Formula & Space group & Case & Functional & Result \\
\hline
strontium platinum silicide (SrPtSi₃) & #107 & pressurized to 5 GPa & r2SCAN & cell volume per atom 17.7 Å³ per atom \\
sodium gallium hydride (NaGaH₄) & #216 & - & WC & electron band mass 0.47 m_e \\